Computed values

## BaPdSn2 (No. 166)
r2SCAN meta-GGA results
perceptual lightness L*: 70
CIELAB red-green coordinate a*: 2
b*: 1
C* (CIELAB color): 2

## ordered ZnGa2.25Al2.75 (No. 65)
r2SCAN meta-GGA results
perceptual lightness L*: 95
CIELAB red-green coordinate a*: -1
b*: -1
C* (CIELAB color): 2